1. SrNi2Al [R-3m]: r2SCAN meta-GGA bulk modulus B 70 GPa
2. Y3ScAs4 [Cmmm]: r2SCAN meta-GGA dNN(Sc–As) 2.82 Å, dNN(Y–As) 2.87 Å
3. (H3O)C2O2Cl2F·5H2O [P-1]: HSE06 hybrid DFT theoretical Eg^dir 6.57 eV, theoretical band gap in the presence of spin-orbit coupling 6.54 eV
4. HfPd2Zn [Pmmn]: r2SCAN meta-GGA theoretical band gap in the presence of spin-orbit coupling 0.00 eV
5. YScO2 [R-3m]: r2SCAN meta-GGA Y 4d partial density of states at the Fermi level per eV per Y atom 0.097, Sc 3d partial density of states at the Fermi level per eV per Sc atom 0.43, O 2p partial density of states at the Fermi level per eV per O atom 0.013
6. cryolite-type sodium hexafluoromanganate(III): r2SCAN+U mean Na Bader volume 8.2 Å3, mean Mn Bader volume 7.5 Å3, mean F Bader volume 15.3 Å3
7. C12H12N10NiO4S2 [P-1]: r2SCAN+rVV10 shear modulus G 6.6 GPa, E 17.7 GPa, Poisson's ratio (μ) 0.33, crystallographic density Dx 1.80 g cm⁻³, modulus of hydrostatic compression 15.5 GPa, universal anisotropy factor AU 6.5
8. ScCo2Ga3 [Cmcm]: r2SCAN meta-GGA bulk modulus B 115 GPa